First-principles data

lutetium nickel borocarbide(100) surface (I4/mmm), 5.1 Å film
functional: PW91
density of states within about 0.2 eV of the Fermi energy: 0.519 states/eV per atom

NbWTi2O8 (Pm), neutral O vacancy (V_O) (site 4 of 8), 24-atom cell
functional: r2SCAN
mean radial shift ⟨Δr⟩ of the defect's first neighbours (negative if inward): 0.019 angstrom
max. displacement of host atoms: 0.233 angstrom

FeNiCu (P3m1)
functional: PBEsol
unit cell dimension a: 2.483 angstrom
lattice constant c: 6.151 angstrom
theoretical density: 9.007 g/cc
mean nearest-neighbour distance: 2.458 angstrom
shortest interatomic distance d_min: 2.446 angstrom

cotunnite-type calcium fluoride(010) surface, 7.3 Å film
functional: PBE
calculated band-gap energy: 6.56 eV
experiment: bulk CaF2 (fluorite, Fm-3m): band gap 12.2 eV (low temperature)

ordered Hf0.5Ti0.5Se2(010) surface (P21/m), 7.7 Å film
functional: HSE06
calculated band-gap energy: 1.58 eV

HfSeTe (P3m1), two-dimensional (2D) nanosheet, 2 layers
functional: vdW-DF2
remark: doubtful
WF: 5.01 eV

gallium(II) sulfide (P63mc), two-dimensional (2D) nanosheet, 3 layers
functional: LDA
average electron effective mass: 0.46 m_0

TiGe2O6(001) surface (C2), 17.6 Å film
functional: PBE
ionisation energy: 8.12 eV

TaNbP2 (P-6m2), (11-20) surface, 5.0 Å film
functional: PBE
γ_surf: 2.30 J m⁻²

SnSSe (Imma)
functional: PBEsol
cell volume per atom: 24.8 A^3/atom

ordered Sn0.125Ge0.625Si0.25 (P3m1), neutral antisite Sn on the Ge sublattice (Sn_Ge) (next to 4 Si), 32-atom cell, from the pure elements
functional: r2SCAN
defect formation enthalpy ΔHf: 0.35 eV

BaSnGe2 (Cmcm)
functional: LDA (VWN)
remark: doubtful: it includes the strain energy of another functional's geometry
BaSn3–BaGe3 mixing energy (P63/mmc endmembers as reference): 30.38 meV/atom

BiSb3Se3Te3 (Cm)
functional: r2SCAN
remark: doubtful: the gap is so narrow that the bands may be inverted
reciprocal of the direction-averaged inverse hole effective mass: 0.088 m_0

V2Si3C5 (P3m1), neutral C-on-Si antisite (site 2 of 3), 40-atom cell
functional: PBE
mean radial shift ⟨Δr⟩ of the defect's first neighbours (negative if inward): -0.212 angstrom
max. displacement of host atoms: 0.367 angstrom

In3GaO6 (R3), Zr substituting for In (site 3 of 3), 1 in 12
functional: PBEsol
energy of substitution: -4.28 eV

BaCd2CSe (P3m1), neutral Cd vacancy (V_Cd) (3-fold site), under -1% of biaxial strain in the (0001) plane (on the ordered crystal's own axes), 30-atom cell, from the pure elements
functional: WC
remark: doubtful: it includes the strain energy of another functional's geometry
defect formation enthalpy ΔHf: 1.63 eV

TiSnSe4(110) surface (Imma), 10.4 Å film
functional: PBE
remark: doubtful: it includes the strain energy of another functional's geometry
γ_surf: 0.17 J m⁻²

Cs5Sr2Sb3(100) surface (I4/mmm), 11.7 Å film
functional: r2SCAN
CBM depth below vacuum: 1.61 eV

SrAuBi (P63/mmc), (11-20) surface, 9.8 Å film
functional: PBE
γ_surf: 0.54 J m⁻²

ScNbC2 (R-3m)
functional: SevenNet-l3i5 (machine-learned potential)
cell volume per atom: 11.9 A^3/atom

rubidium molybdate (P-1), substitutional vanadium on the Mo site, 1 in 4
functional: PBEsol
unit cell dimension a: 6.218 angstrom
unit-cell edge length b: 7.075 angstrom
lattice constant c: 7.806 angstrom
⟨d⟩ from the doped site to its 4 NNs: 1.716 angstrom
volume change per atom: -0.712 %

3C-germanium carbide
functional: PBE
aggregate compressional wave velocity VP: 7.989 km/s
transverse sound velocity vt of the polycrystalline aggregate: 5.059 km/s
Debye temperature from elastic constants: 719.5 K

ordered Ga0.5Al0.5N(11-20) surface (R3m), 4.7 Å film
functional: rSCAN
CBM depth below vacuum: 4.00 eV

Ga2TeSe (R3m), sheet, 3 layers
functional: HSE06@PBE
remark: doubtful
ionisation energy: 4.74 eV

WSeTe (Pm)
functional: r2SCAN+D3(BJ)
calculated band-gap energy: 1.00 eV

TaVN2 (Cm), C substituting for N (site 2 of 6), 16.7% C
functional: LAK
density of states within about 0.4 eV of the Fermi energy: 0.166 states/eV per atom

alpha-quartz SiO2 (P3221), (0001) surface, 7.4 Å film
functional: LDA
CBM depth below vacuum: 5.14 eV
experiment: SiO2 (amorphous): electron affinity 0.9 eV (300 K, approximate)

zinc-blende CdS (F-43m), (110) surface, 10.5 Å film
functional: PBE0@PBE
CBM depth below vacuum: 3.90 eV
experiment: CdS (P63mc): electron affinity 4.5 eV (approximate value)

alpha-Sr2VO4 (I4/mmm), (001) surface, 6.4 Å film
functional: PBE
γ_surf: 0.61 J m⁻²

zinc-blende CdTe (F-43m), (110) surface, 7.0 Å film
functional: PBE
calculated band-gap energy: 1.63 eV
experiment: bulk CdTe (F-43m): band gap 1.49 eV (300 K)

Bi4O4TeSe (Cmmm)
functional: r2SCAN
ΔHf: -1.02 eV atom⁻¹

LaRh3B (Pm-3m), O substituting for B, 14.3% O
functional: r2SCAN
unit cell dimension a: 4.266 angstrom
⟨d⟩ from the doped site to its 6 NNs: 2.172 angstrom
volume change per atom: 0.562 %